First-principles data

| compound | symmetry | system | theory | result |
|---|---|---|---|---|
| monoclinic I2 Mg1 O6 | P2₁, monoclinic | +6.75% [010]/[001] shear strain | MACE-MPA-0+D3(BJ) (machine-learned potential) | strain energy 6.852 meV per atom; σ_shear 2.217 GPa |
| monoclinic lithium metaborate | - | -1.5% uniaxial strain parallel to [001] | GGA-PBEsol | strain energy 0.510 meV per atom; uniaxial stress (+ tensile, − compressive) -0.616 GPa |